DFT results

With HSE06, we obtain for Cs2AlH5 [I4mm] a computed min. direct gap of 2.79 eV.

Calculations on Li4UO5 [I4/m] with HSE06 yield an atomic volume of 9.9 Å³ per atom.

With PBE, we obtain for Ag3TeBr [Cc] a heat of formation of -0.15 eV/atom.

Calculations on SrY2Si3O10 [P4/mmm] with r2SCAN yield a heat of formation of -3.19 eV/atom.

With r2SCAN, we obtain for D022 hafnium trialuminide a r2SCAN square-wire resistivity ρ (w = 8 nm, T = 300 K) of 27.4 μΩ·cm.

Calculations on LiCa2LuSe4 [Cmmm] with r2SCAN+rVV10 yield a wavenumber of the softest optical phonon of 75 cm-1, an ω_max(Γ) with LO–TO splitting of 292 cm-1 and a frequency of Li vibrating in phase with its periodic images of 155 cm-1.

With HSE06, we obtain for CsCdSb [P63/mmc] a computed band-gap energy of 0.66 eV.

With r2SCAN, we obtain for TiPd5Cd2 [I4/mmm] a crystallographic density Dx of 10.54 g cm⁻³, an energy above the convex hull of competing phases of 48 meV/atom, a cohesive energy per atom of 3.93 eV/atom and a DOS at EF of 0.45 per eV per atom.

Calculations on K2PbSnSb2 [P3m1] with HSE06 yield a computed min. direct gap of 0.68 eV.

With HSE06, we obtain for Na2Li7As3 [P4/mmm] a computed band-gap energy of 1.51 eV.

With PBEsol, we obtain for SrPt2Ga [R-3m] a crystallographic density Dx of 10.50 g cm⁻³ and a DOS at EF of 0.38 per eV per atom.

Calculations on KNa2Bi [Pnma] with r2SCAN+rVV10 yield a crystallographic density Dx of 3.48 g cm⁻³, an energy above the convex hull of competing phases of 25 meV/atom and a cohesive energy per atom of 1.94 eV/atom.